Simulation summary

## rhombohedral Zr$_3$O(22$\bar{4}$3) surface (space group R$\bar{3}$m)
PBEsol results
surface energy γ: 1.84 J/m2

## tetragonal Cu$_3$AsTe$_4$(211) surface (space group I$\bar{4}$2m)
r2SCAN+rVV10 results
surface energy γ: 0.47 J/m2

## cubic Fe$_7$Ge(211) surface (space group Fm$\bar{3}$m)
r2SCAN+rVV10 results
surface energy γ: 2.52 J/m2

## FeGa (space group Pnma), (102) surface
r2SCAN results
surface energy γ: 1.19 J/m2

## FeNi2 (space group Cmmm), (511) surface
r2SCAN results
surface energy γ: 2.52 J/m2

## hexagonal strontium carbonate (SrCO$_3$) (space group P6$_2$), (10$\bar{1}$0)-oriented surface
r2SCAN results
remark: perhaps lowered by a distortion
surface energy γ: 0.08 J/m2

## orthorhombic NFO (NiFe$_2$O$_4$) (space group Pmma), (100)-oriented surface
r2SCAN+U results
remark: may be polar
surface energy γ: 1.77 J/m2

## tetragonal calcium acetylide (CaC$_2$) (space group P4$_2$/mnm), (111)-oriented surface
r2SCAN results
surface energy γ: 0.27 J/m2

## tetragonal V$_5$Rh$_3$(102) surface (space group P$\bar{4}$m2)
r2SCAN results
surface energy γ: 2.71 J/m2

## LiFe3Pt2O9 (space group P63/mcm), (10-10) surface
r2SCAN+U results
surface energy γ: 1.44 J/m2

## Y2BeSi3 (space group P6/mmm), (21-31) surface
r2SCAN results
surface energy γ: 1.28 J/m2

## monoclinic Pt$_5$Ge(011) surface (space group C2/m)
r2SCAN results
surface energy γ: 1.57 J/m2

## monoclinic Zr$_3$P$_6$O$_{17}$F$_8$(100) surface (space group P2$_1$/m)
r2SCAN+rVV10 results
surface energy γ: 0.14 J/m2

## cubic Co$_3$MoN$_4$(110) surface (space group P$\bar{4}$3m), treated as non-magnetic
PBEsol results
surface energy γ: 1.39 J/m2

## hexagonal LiHoGe(11$\bar{2}$0) surface (space group P$\bar{6}$2m)
r2SCAN results
surface energy γ: 1.37 J/m2

## cyclododecasulfur (sulphur), (001)-oriented surface
r2SCAN+rVV10 results
surface energy γ: 0.14 J/m2